| compound | space group | functional | remark | energy of mixing from SnGe2SiO8 and SnHf2SiO8 in the Imm2 structure [meV/atom] |
|---|---|---|---|---|
| SnHfGeSiO8 | Imm2 | r²SCAN | doubtful: it includes the strain energy of another functional's geometry | 21.29 |